Simulation summary

defect chalcopyrite ZnAl₂Se₄, hole-type charge carriers; r2SCAN with spin–orbit coupling; absolute Seebeck coefficient S(T = 600 K) at doping level N = 1e+18 cm⁻³ 722 μV/K; absolute Seebeck coefficient S(T = 600 K) at doping level N = 1e+19 cm⁻³ 524 μV/K; absolute Seebeck coefficient S(T = 600 K) at doping level N = 1e+20 cm⁻³ 330 μV/K; absolute Seebeck coefficient S(T = 600 K) at doping level N = 1e+21 cm⁻³ 158 μV/K